| compound | symmetry | functional | shear modulus [GPa] | Young's modulus [GPa] |
|---|---|---|---|---|
| IrGe | Pnma | DFT-PBEsol | 65 | 174 |
| Li4Zr3S8 | P4_132 | DFT-r2SCAN | 29 | 71 |
| Sr6CaHf(BO3)6 | R-3 | DFT-r2SCAN | 43 | 107 |
| Hf3Pd2PtGa3 | P-6 | DFT-r2SCAN | 76 | 198 |
| Th2Zn2Te | R-3m | DFT-r2SCAN | 47 | 118 |
| Hf5Al2C3 | R-3m | DFT-r2SCAN | 124 | 293 |
| Hf2ZrN | R-3m | DFT-r2SCAN | 78 | 198 |
| Heusler Ni2MnSb | Fm-3m | DFT-r2SCAN | 29 | 82 |
| Rb2AuCd | Cmcm | r2SCAN+rVV10 | 6 | 16 |
| TaV5C6 | C2/m | DFT-r2SCAN | 222 | 536 |
| Hf6NiAl2 | P-62m | DFT-r2SCAN | 75 | 187 |
| La3TlO | Pm-3m | r2SCAN+rVV10 | 40 | 101 |
| CaYIO6 | P-31c | DFT-r2SCAN | 48 | 122 |
| Bi3In3S8 | R-3m | r2SCAN+rVV10 | 10 | 29 |
| LiScTe2 | P-3m1 | DFT-r2SCAN | 25 | 62 |
| BaVO3 | P1 | r2SCAN+U | 71 | 178 |
| Gd2Co2AlC | Immm | DFT-r2SCAN | 38 | 103 |
| Ba2Ca2Cu3HgO8 | P4/mmm | DFT-r2SCAN | 39 | 103 |
| FeAl15Sn8O32 | P1 | DFT-r2SCAN | 34 | 86 |
| MgIrO4 | P2/c | DFT-PBEsol | 71 | 183 |
| Ta2V3Ge | P63/mmc | r2SCAN+rVV10 | 73 | 195 |
| Pd3Cu3Ga2 | Pmmm | DFT-r2SCAN | 59 | 157 |
| Ag2CuGeSe4 | I-42m | r2SCAN+rVV10 | 15 | 42 |
| Te2Se | P3m1 | r2SCAN+D4 | 14 | 35 |